First-principles data

SCAN gives TaNbCo4Ga2 intermetallic (P4/mmm, tetragonal) a mean density of states in a window of roughly ±0.4 eV centred on EF of 0.256 states/eV per atom, a spin polarisation near the Fermi level of 70.72 %, a maximum spin magnetic moment on a single atom of 1.167 Bohr magnetons and a ΔH_mix relative to TaCo2Ga (Fm-3m) and NbCo2Ga (Fm-3m) of -0.473 meV per atom.
r2SCAN predicts that C substituting for N (5-fold site) in Nb4N5 (I4/m) (1 in 20) has a mean density of states in a window of roughly ±0.4 eV centred on EF of 0.216 states/eV per atom.
r2SCAN predicts that a Ga substitutional on Co (GaCo) (next to 10 Co and 2 Cu) in Co6Cu intermetallic (C2/m, monoclinic) (sublattice concentration 1/30) has a mean density of states in a window of roughly ±0.4 eV centred on EF of 0.741 states/eV per atom, a spin polarisation near the Fermi level of -63.68 %, a net magnetic moment of the simulation cell (spin only) of 52.9 Bohr magnetons and a maximum spin magnetic moment on a single atom of 1.947 Bohr magnetons.
BEEF-vdW predicts that LiSc4AgZn2 intermetallic (C2/m, monoclinic) has a mean density of states in a window of roughly ±0.4 eV centred on EF of 1.069 states/eV per atom.